PBEsol+DMFT predicts that a (110)-oriented film of Al1 Co2 Ru1 (≈8 Å thick, Al → Pt substitution at the outermost Al sites) has a max. long-lived d moment (PM state) of 1.036 μ_B, a largest instantaneous d-electron local moment of 1.714 μ_B and a ratio of the quasiparticle effective mass to the band mass of 2.228.
PBEsol+DMFT gives a tetragonal Ir4 Mn1(001) slab (No. 87) (3.8 Å slab) (remark: not the ground state) a max. long-lived d moment (PM state) of 4.029 μ_B and a largest instantaneous d-electron local moment of 4.112 μ_B.